TASK on r²SCAN geometries predicts that P6_3mc InN with a substitutional C_In concentration of 8.9×10²⁰ cm⁻³ (2.78% of In sites) (neutral dopant array, unrelaxed cell (undoped r2SCAN lattice), site symmetry m, SOC off) (remark: not checked against measurements) has a n/ND of 1.
HSE06 on r²SCAN geometries gives AlSb (F-43m) at 6.25% Te occupancy of the Sb site (1.1×10²¹ Te atoms per cm³) (ordered doping with neutral centers, lattice parameters constrained to undoped r2SCAN+rVV10 values, excluding spin-orbit coupling) (remark: not checked against measurements) a n/ND of 1 and a calculated forbidden energy gap of the dopant-free host of 1.738 eV.
TASK on r²SCAN geometries predicts that Cl-doped MgZnO2 (Pmc2₁) with 1.56% of the O sites replaced by Cl (6.6×10²⁰ cm⁻³) (ordered alloy, periodic array of neutral dopants, site beside 2 Mg and 2 Zn, at the undoped r2SCAN lattice, site symmetry m, no spin-orbit coupling) (remark: not checked against measurements; another form is close in energy, and other methods may prefer it) has a n/ND of 1.